Calculated properties

1. α-cristobalite SiO2(101) with OSiMe3 and OH coverages of 2.4 and 2.4 nm⁻², surface C atom (bonded to 3 H, and to O of the adsorbate; 1.3 Å below the adsorbate-free surface's top heavy atom) beside reacted O2 (turned into CH3O2 (with CH3 from the slab, on Si)), coverage 0.61 per nm²: PBEsol ΔSCF on r2SCAN+rVV10 geometries (remark: its lab check passed, but had no case like this; one of several forms of this termination; other products may be lower) BE(C 1s) relative to E_vac of the surface prior to adsorption (single-line experimental calibration) 291.37 eV